First-principles data

[r2SCAN+rVV10] In₂Te₃ (indium sesquitelluride) [Imm2, no. 44]: net spin moment = 0.0 Bohr magnetons per atom
[r²SCAN] YVCo₃ [R3̄m, no. 166]: calculated density = 6.76 g/cm3, formation energy ΔEcp relative to the most competing phases = 76 meV/atom, cohesive energy = 4.66 eV per atom, N(EF) = 0.56 per eV per atom
[r2SCAN+rVV10] FeCoRhSbAs₄ [Cc, no. 9]: V/N = 17 Å³ per atom
[HSE] Rb₂KNaTc₂O₃(PO₄)₂ [R3, no. 146]: ΔHf = -2.0 eV per atom
[r²SCAN] MgSnP2 [Pna21]: V/N = 25 Å³ per atom
[r²SCAN] Sr₄S₃ [R3̄m, no. 166]: calculated density = 3.34 g/cm3, formation energy ΔEcp relative to the most competing phases = 11 meV/atom, cohesive energy = 4.39 eV per atom, N(EF) = 0.11 per eV per atom
[r²SCAN] L11 PtCu(022̄1) slab [R3̄m, no. 166]: γ_surf = 1.9 J/m^2
[r²SCAN] V₃Ge₂ [P4/mbm, no. 127], NM calculation: ΔHf = -0.3 eV per atom